ZnZrTe3 in Pnma was studied in r2SCAN+rVV10, where its density ρ equals 6.03 g/cm3, its energy above the lowest-energy combination of other phases equals 47 meV atom⁻¹, its cohesive energy (E_coh) equals 3.84 eV per atom and its N(E_F) equals 0.05 per eV per atom. Within r2SCAN meta-GGA, CrHf3N3 in P4/mmm, tetragonal is found to have a density ρ of 12.45 g/cm3, an energy above the lowest-energy combination of other phases of 29 meV atom⁻¹, a cohesive energy (E_coh) of 6.89 eV per atom and a N(E_F) of 0.23 per eV per atom. Within r2SCAN+rVV10, NbRuWTe6 in P-1, triclinic is found to have a density ρ of 8.06 g/cm3, an energy above the lowest-energy combination of other phases of 20 meV atom⁻¹, a cohesive energy (E_coh) of 4.44 eV per atom and a N(E_F) of 0.18 per eV per atom. Zr3OsB4 in Pmmm, orthorhombic was studied in r2SCAN meta-GGA, where its density ρ equals 8.68 g/cm3, its energy above the lowest-energy combination of other phases equals 46 meV atom⁻¹, its cohesive energy (E_coh) equals 7.15 eV per atom and its N(E_F) equals 0.19 per eV per atom. Within r2SCAN meta-GGA, NiAl2ZrN4 in P3m1 is found to have a density ρ of 5.08 g/cm3, an energy above the lowest-energy combination of other phases of 81 meV atom⁻¹, a cohesive energy (E_coh) of 5.85 eV per atom and a N(E_F) of 0.06 per eV per atom. Within r2SCAN meta-GGA, RbNbO3 in Cc, monoclinic is found to have a density ρ of 4.85 g/cm3, an energy above the lowest-energy combination of other phases of 39 meV atom⁻¹ and a cohesive energy (E_coh) of 5.83 eV per atom. Within r2SCAN meta-GGA, Ba2Sb2O7 in Imma, orthorhombic is found to have a density ρ of 6.42 g/cm3, an energy above the lowest-energy combination of other phases of 19 meV atom⁻¹ and a cohesive energy (E_coh) of 4.88 eV per atom. When Zn3As2 (tetragonal) is measured, the density is 5.528 g/cm³. Within r2SCAN meta-GGA, Zn3As2 in R-3, rhombohedral is found to have a density ρ of 5.68 g/cm3, an energy above the lowest-energy combination of other phases of 76 meV atom⁻¹ and a cohesive energy (E_coh) of 2.16 eV per atom. Within r2SCAN meta-GGA, GaNb3N6 in F222, orthorhombic is found to have a density ρ of 6.55 g/cm3, an energy above the lowest-energy combination of other phases of 311 meV atom⁻¹, a cohesive energy (E_coh) of 5.77 eV per atom and a N(E_F) of 0.16 per eV per atom. GaCl2F in Immm, orthorhombic was studied in r2SCAN+rVV10, where its density ρ equals 3.50 g/cm3, its energy above the lowest-energy combination of other phases equals 17 meV atom⁻¹ and its cohesive energy (E_coh) equals 3.51 eV per atom. Within r2SCAN meta-GGA, W2Be3Si in P63/mmc is found to have a density ρ of 10.74 g/cm3, an energy above the lowest-energy combination of other phases of 24 meV atom⁻¹, a cohesive energy (E_coh) of 5.63 eV per atom and a N(E_F) of 0.26 per eV per atom. Within r2SCAN+rVV10, Ni3TiTe5 in P21/m is found to have a density ρ of 6.82 g/cm3, an energy above the lowest-energy combination of other phases of 44 meV atom⁻¹, a cohesive energy (E_coh) of 3.96 eV per atom and a N(E_F) of 0.55 per eV per atom.